Task: estimate the HSE06 on r2SCAN+rVV10 geometries result for wurtzite Al0.67Sc0.33N with Ga on 33.3% of the cation sites (stress-free, one quasi-random Sc16Al16Ga16N48 cell, uniform polarization reversal through the layered hexagonal structure).
Answer: theoretical band gap (at the transition state) 2.97 eV

Q: What does DFT (PBEsol) give for antipolar Pbca-Hf0.5Zr0.5O2 with 6.25% of the host cations replaced by cerium (-2% biaxial strain relative to the polar phase's (001) plane, lowest-energy orientation for this phase, one Hf15Zr15Ce2O64 SQS cell) (remark: not checked against measurements)?
A: The theoretical band gap (counting any defect levels) is 2.25 eV.